First-principles data

| Compound | Symmetry | Theory | Result |
|---|---|---|---|
| trigonal AgCl$_{6}$LiPu | P-31c, no. 163 | r²SCAN+U | mean Bader charge (Li) 0.92 e; mean Bader charge (Ag) 0.70 e; mean Bader charge (Pu) 2.29 e; mean Bader charge (Cl) -0.65 e |
| orthorhombic S$_{4}$SiSr$_{2}$ | Pnma, no. 62 | r²SCAN+rVV10 | mean Bader charge (Sr) 1.57 e; mean Bader charge (Si) 2.71 e; mean Bader charge (S) -1.46 e |
| trigonal BaBiBr$_{6}$In | P-31c, no. 163 | r²SCAN+rVV10 | mean Bader charge (Ba) 1.58 e; mean Bader charge (Bi) 1.52 e; mean Bader charge (In) 0.78 e; mean Bader charge (Br) -0.65 e |
| orthorhombic BiCoFeO$_{5}$ | Pbam, no. 55 | r²SCAN+U | mean Bader charge (Bi) 2.17 e; mean Bader charge (Co) 1.56 e; mean Bader charge (Fe) 1.88 e; mean Bader charge (O) -1.12 e |
| cubic Nb$_{3}$W | Fm-3m, no. 225 | r2SCAN meta-GGA | mean Bader charge (Nb) 0.35 e; mean Bader charge (W) -1.05 e |
| Ra2AmWO6 | Fm-3m | r²SCAN+U | mean Bader charge (Ra) 1.61 e; mean Bader charge (Am) 1.84 e; mean Bader charge (W) 2.97 e; mean Bader charge (O) -1.34 e |
| triclinic C$_{6}$H$_{19}$N$_{7}$O$_{4}$ | P-1, no. 2 | r²SCAN+rVV10 | mean Bader charge (C) 1.37 e; mean Bader charge (H) 0.33 e; mean Bader charge (O) -1.29 e; mean Bader charge (N) -1.34 e |
| Chevrel phase CeMo$_{6}$S$_{8}$ | - | r2SCAN meta-GGA | mean Bader charge (Ce) 1.94 e; mean Bader charge (Mo) 0.99 e; mean Bader charge (S) -0.98 e |
| tetragonal Cu$_{2}$Ge$_{2}$Tm | I4/mmm, no. 139 | r2SCAN meta-GGA | mean Bader charge (Tm) 1.65 e; mean Bader charge (Cu) -0.15 e; mean Bader charge (Ge) -0.68 e |
| orthorhombic Pd$_{5}$RuY$_{6}$ | Cmmm, no. 65 | r2SCAN meta-GGA | mean Bader charge (Y) 1.62 e; mean Bader charge (Ru) -1.86 e; mean Bader charge (Pd) -1.58 e |
| Ca3Ge3Mo2O12 | Ia-3d | r²SCAN+U | mean Bader charge (Ca) 1.63 e; mean Bader charge (Ge) 2.43 e; mean Bader charge (Mo) 2.01 e; mean Bader charge (O) -1.35 e |
| TiV4Mn | C2/m | r2SCAN meta-GGA | mean Bader charge (Ti) 0.93 e; mean Bader charge (V) 0.01 e; mean Bader charge (Mn) -0.98 e |
| Pu2Au3Al4Si2 | Cmmm | r2SCAN meta-GGA | mean Bader charge (Pu) 1.42 e; mean Bader charge (Au) -3.04 e; mean Bader charge (Al) 1.83 e; mean Bader charge (Si) -0.51 e |
| orthorhombic IrPtRhTa | Pmmm, no. 47 | r2SCAN meta-GGA | mean Bader charge (Ta) 1.75 e; mean Bader charge (Rh) -0.32 e; mean Bader charge (Ir) -0.68 e; mean Bader charge (Pt) -0.75 e |
| tetragonal GaSc$_{2}$Zr | P4/mmm, no. 123 | r2SCAN meta-GGA | mean Bader charge (Sc) 1.08 e; mean Bader charge (Zr) -0.11 e; mean Bader charge (Ga) -2.05 e |
| tetragonal PdRu$_{2}$Zr$_{3}$ | P4/mmm, no. 123 | r2SCAN meta-GGA | mean Bader charge (Zr) 1.53 e; mean Bader charge (Ru) -1.60 e; mean Bader charge (Pd) -1.38 e |
| tetragonal Al$_{8}$Cu$_{4}$Sr | I4/mmm, no. 139 | r2SCAN meta-GGA | mean Bader charge (Sr) 1.18 e; mean Bader charge (Cu) -1.29 e; mean Bader charge (Al) 0.50 e |
| Y6Bi2SbSe3 | C2/m | r²SCAN+rVV10 | mean Bader charge (Y) 1.70 e; mean Bader charge (Bi) -1.73 e; mean Bader charge (Sb) -1.85 e; mean Bader charge (Se) -1.63 e |
| tetragonal BInIrNi$_{2}$ | P4/mmm, no. 123 | r2SCAN meta-GGA | mean Bader charge (Ni) 0.07 e; mean Bader charge (Ir) -0.76 e; mean Bader charge (In) 0.81 e; mean Bader charge (B) -0.19 e |
| monoclinic Cu$_{2}$Fe$_{2}$Ge$_{4}$O$_{13}$ | P2$_{1}$/m, no. 11 | r²SCAN+U | mean Bader charge (Cu) 1.26 e; mean Bader charge (Fe) 1.99 e; mean Bader charge (Ge) 2.49 e; mean Bader charge (O) -1.27 e |
| monoclinic C$_{3}$Cr$_{4}$Ge$_{3}$Sc$_{2}$ | C2/c, no. 15 | r2SCAN meta-GGA | mean Bader charge (Sc) 1.63 e; mean Bader charge (Cr) 1.06 e; mean Bader charge (Ge) -0.80 e; mean Bader charge (C) -1.70 e |
| cubic Fr$_{2}$H$_{6}$Ni | Fm-3m, no. 225 | r2SCAN meta-GGA | mean Bader charge (Fr) 0.83 e; mean Bader charge (Ni) 0.41 e; mean Bader charge (H) -0.35 e |
| monoclinic CuHf$_{4}$MnP$_{2}$ | Pm, no. 6 | r2SCAN meta-GGA | mean Bader charge (Hf) 1.42 e; mean Bader charge (Mn) -0.98 e; mean Bader charge (Cu) -1.20 e; mean Bader charge (P) -1.75 e |
| cubic AlLi$_{2}$Pt | F-43m, no. 216 | r2SCAN meta-GGA | mean Bader charge (Li) 0.84 e; mean Bader charge (Pt) -3.15 e; mean Bader charge (Al) 1.47 e |